First-principles data

Calculations on an unsupported 0.88-nm-thick nanosheet with (110) faces, made of intermetallic Os$_2$Al$_3$ in I4/mmm, No. 139 (conduction along [1-1-1] at 300 K, 4 atomic planes thick) with PBEsol + non-self-consistent spin-orbit coupling on rescaled r2SCAN geometries (remark: not checked against measurements) yield a conductance per unit width in the ballistic limit of 4.37 G₀/nm, an area-normalized ballistic conductance of 0.386 ×10¹⁵ S/m², a ballistic G/A as a fraction of the bulk value of 1.34 and a relative conductivity σ/σ$_{bulk}$ (constant-τ approximation, same τ for both) of 0.736.